DFT results

Task: estimate the GGA-PBE result for NbTaNa2O6 (R-3, No. 148) (remark: doubtful).
Answer: effective mass of electrons 0.48 m₀

Task: estimate the PET-MAD-S 1.6 (machine-learned potential) result for PdNiGe2 (Pmc21) (-1.5% biaxial strain in the (001) plane).
Answer: volume per atom 14.5 Å^3/atom

Q: What does PBE+D3(BJ) give for ReHfS2Se2 (P3m1, No. 156) (keeping the MoReS2Se2 lattice)?
A: The average nearest-neighbor distance is 2.480 Å and the mean Hf-site bond distance (CN = 6) is 2.561 Å.

Q: What does SevenNet-l3i5 (machine-learned potential) give for SiSn (Pm-3m)?
A: The formation energy per atom is 0.45 eV atom⁻¹.

Task: estimate the GGA-PBE result for K5NBr2 (P4/mmm, No. 123) (keeping the K5NI2 lattice).
Answer: average nearest-neighbor distance 3.241 Å and mean Br-site bond distance (CN = 9) 3.865 Å

Task: estimate the GGA-PBE result for Cu6PbSb (P4/mmm).
Answer: volume per atom 15.3 Å^3/atom

Q: What does GGA-PBEsol give for NiRu5 (P-6m2, No. 187)?
A: The N(E) within ~0.2 eV of EF is 0.955 states/eV per atom.

Task: estimate the GGA-PBE result for NbHfC2 (P4/mmm, No. 123) (remark: doubtful: it includes the strain energy of another functional's geometry).
Answer: formation energy per atom -0.80 eV atom⁻¹

Task: estimate the DFT-LDA result for Mo2SSe3 (P3m1, No. 156) ([1-100], [11-20] shear strain component = +3%) (remark: doubtful).
Answer: effective mass of electrons 0.54 m₀

Q: What does GGA-PBE give for Al2Ga3N2As3 (R3m, No. 160)?
A: The volume per atom is 18.4 Å^3/atom.

Q: What does GGA-PBE give for C (Fd-3m, No. 227) ((111)-plane biaxial strain: -0.5%)?
A: The calculated lowest direct bandgap is 5.497 eV.
Experiment gives unstrained C (diamond, Fd-3m) a smallest direct gap of 7.3 eV (Γ25'v to Γ15c).

Q: What does GGA-PBE give for B20 CoSi?
A: The formation energy per atom is -0.51 eV atom⁻¹.
Measurements on it find a formation enthalpy of -24 kcal/mol (FeSi type).

Task: estimate the PBEsol+D3(BJ) result for GaAlAg2S4 (I-4, No. 82).
Answer: calculated lowest direct bandgap 1.472 eV

Q: What does r²SCAN+rVV10 give for Ni2P2S3Se3 (R3, No. 146)?
A: The ρ is 4.268 g cm⁻³, the average nearest-neighbor distance is 2.183 Å, the lattice constant a is 5.975 Å, the c lattice constant is 19.35 Å and the mean Ni-site bond distance (CN = 6) is 2.504 Å.

Q: What does GFN1-xTB (tight binding) give for SnGe9 (Imm2, No. 44)?
A: The lowest optical phonon frequency at Γ (imaginary shown as negative) is 43.94 cm^-1.

Task: estimate the GGA-PBEsol result for rhombohedral TaBiBa2O6 ((0001)-plane biaxial strain: +1%) (remark: doubtful).
Answer: hole effective mass (harmonic mean over directions) 0.412 m₀